Formula	Space group	System	Theory	E_f [eV]
Sc3ZnN	R-3c	neutral N vacancy, N-rich	r²SCAN	5.01
molybdenum(IV) sulfide	P63/mmc, #194	neutral vacant S site, at the S-rich extreme	HSE06+D3	3.35
ordered ZnTe0.2Se0.8	I-4m2, #119	neutral vacant Se site, at the Se-rich extreme	r2SCAN+rVV10	3.89
ZrTi4TaN8	Amm2	neutral N vacancy, N-rich	r²SCAN	2.38
YHfN2	R-3m	neutral N vacancy, N-rich	r²SCAN	3.82
ordered Ba0.8Sr0.2SnO3	P4/mmm, #123	neutral vacant O site, at the O-rich extreme	r²SCAN	4.06
hafnium tantalum tungsten nitride HfTa2W3N3	Pmmn, #59	neutral vacant Ta site, at the Ta-rich extreme	r²SCAN	3.04
stannite Cu2CdSiTe4	I-42m, #121	neutral vacant Te site, at the Te-rich extreme	r²SCAN	2.31
Ca-Ag compound Ca2Ag3	Cmce, #64	neutral vacant Ca site, at the Ca-rich extreme	r²SCAN	1.66
L21 Co2MnAl	-	neutral vacant Co site, at the Co-rich extreme	r²SCAN	1.73
zircon-type lutetium vanadate	-	neutral vacant O site, at the O-rich extreme	r²SCAN	5.67
PrAuSb2	P4/nmm	neutral Au vacancy, Au-rich	r2SCAN+rVV10	0.39
BaMg2Si2O7	C2/c, #15	neutral vacant Si site, at the Si-rich extreme	r²SCAN	12.61
niobium iridium boride NbIrB3	Cmcm, #63	neutral vacant Nb site, at the Nb-rich extreme	r²SCAN	1.61
magnesium iron chromium oxide MgFeCrO4	P4122, #91	neutral vacant O site, at the O-rich extreme	r2SCANh	5.34
La2GdO3	P-3m1	neutral La vacancy, La-rich	r²SCAN	1.48
titanium aluminium carbide 312	P63/mmc, #194	neutral vacant C site, at the C-rich extreme	r²SCAN	2.77
cesium erbium zinc oxide CsErZnO3	Cmcm, #63	neutral vacant O site, at the O-rich extreme	r²SCAN	4.81
ordered LiTe0.5S1.5	P21/c, #14	neutral vacant S site, at the S-rich extreme	r²SCAN	0.79
Ag2ZnIn2S5	Cm	neutral S vacancy, S-rich	r2SCAN+rVV10	1.67
barium lanthanum selenide BaLa3Se4	P63/mmc, #194	neutral vacant Se site, at the Se-rich extreme	r2SCAN+rVV10	5.15
Ho2ScSiSe2	Immm, #71	neutral vacant Se site, at the Se-rich extreme	r²SCAN	4.65
samarium gold oxide Sm3AuO6	P-1, #2	neutral vacant O site, at the O-rich extreme	r2SCANh	2.52
Ca7Ge3N2	I4/mmm	neutral N vacancy, N-rich	r²SCAN	1.07